{"compound": "In-doped tetragonal (P42/nmc) ZrO2 with In on 6.25% of cation sites and compensating vacancies on 1.56% of O sites", "system": "clamped to the polar phase's (001) plane at 0% biaxial strain, in its own lowest orientation, one quasi-random Zr30In2O63 cell", "method": "DFT (PBEsol)", "remark": "the same calculation in r2SCAN+rVV10 missed its lab check", "total energy relative to the ferroelectric orthorhombic (Pca2_1) film [meV per formula unit]": 19.7}
{"compound": "tetragonal P42/nmc ZrO2 with Ce substituting 6.25% of the cations", "system": "clamped to the polar phase's (001) plane at +2% biaxial strain, in its own lowest orientation, one quasi-random Zr30Ce2O64 cell", "method": "r2SCAN meta-GGA", "remark": "the same calculation in r2SCAN+rVV10 missed its lab check; the tetragonal cell is distorted, and is tetragonal only on average", "total energy relative to the ferroelectric orthorhombic (Pca2_1) film [meV per formula unit]": -22.5}
{"compound": "antipolar orthorhombic (Pbca) Hf0.5Zr0.5O2 doped with 3.12 cat.% Ba, charge-compensated by oxygen vacancies on 1.56% of the O sites", "system": "clamped to the polar phase's (001) plane at 0% biaxial strain, in its own lowest orientation, one quasi-random Zr16Hf15BaO63 cell", "method": "DFT (PBEsol)", "remark": "not checked against measurements", "total energy relative to the ferroelectric orthorhombic (Pca2_1) film [meV per formula unit]": -13.4}
{"compound": "HfO2 with the monoclinic P21/c structure and dual cation substitution by Y (6.25%) and Ta (6.25%)", "system": "clamped to the polar phase's (001) plane at +2% biaxial strain, in its own lowest orientation, one quasi-random Hf28Y2Ta2O64 cell", "method": "r2SCAN meta-GGA", "remark": "not checked against measurements", "total energy relative to the ferroelectric orthorhombic (Pca2_1) film [meV per formula unit]": -86.2}
{"compound": "monoclinic (P21/c) HfO2 with Ba on 6.25% of the cation sites and compensating vacancies on 3.12% of the O sites", "system": "clamped to the polar phase's (111) plane at 0% biaxial strain, in its own lowest orientation, one quasi-random Hf30Ba2O62 cell", "method": "DFT (PBEsol)", "remark": "not checked against measurements; the monoclinic phase is strongly distorted", "total energy relative to the ferroelectric orthorhombic (Pca2_1) film [meV per formula unit]": 14.6}
{"compound": "monoclinic (P21/c) Hf0.5Zr0.5O2 with Ca on 6.25% of the cation sites and compensating vacancies on 3.12% of the O sites", "system": "clamped to the polar phase's (001) plane at -2% biaxial strain, in its own lowest orientation, one quasi-random Hf15Zr15Ca2O62 cell", "method": "r²SCAN+rVV10", "remark": "not checked against measurements", "total energy relative to the ferroelectric orthorhombic (Pca2_1) film [meV per formula unit]": -11.7}
{"compound": "antipolar orthorhombic (Pbca) Hf0.5Zr0.5O2 doped with 12.5 cat.% Ce", "system": "clamped to the polar phase's (001) plane at +2% biaxial strain, in its own lowest orientation, one quasi-random Hf14Zr14Ce4O64 cell", "method": "HSE06 on r²SCAN+rVV10 geometries", "remark": "not checked against measurements", "total energy relative to the ferroelectric orthorhombic (Pca2_1) film [meV per formula unit]": -1.4}
{"compound": "Zn-substituted polar orthorhombic Hf0.5Zr0.5O2 with Zn on 3.12% of cation sites and 1.56% of the O sites vacant to compensate it", "system": "clamped to the polar phase's (111) plane at 0% biaxial strain, in its own lowest orientation, one quasi-random Zr16Hf15ZnO63 cell", "method": "r²SCAN+rVV10", "remark": "not checked against measurements", "total energy relative to the ferroelectric orthorhombic (Pca2_1) film [meV per formula unit]": 0.0}